compound	system	functional	remark	EIS − [E(neutral passivated site) + E(H2, gas)] [eV]	transition-state energy relative to the isolated neutral passivated site and gas-phase H2 [eV]	product-state energy referenced to the isolated neutral passivated defect and gaseous H2 [eV]
SiO2 on Si0.75Ge0.25(110) strained to Si	Si dangling bond (backed by three Si, a centre of the Pb family) near the interface, 0.9 Å into the Si0.75Ge0.25 from interface 1, total charge 0, reaction: Si-H + H′2 → Si-H′ + HH′	r²SCAN	one path at one site in one model; the same calculation in HSE06 missed its lab check	0.02	2.63	0.04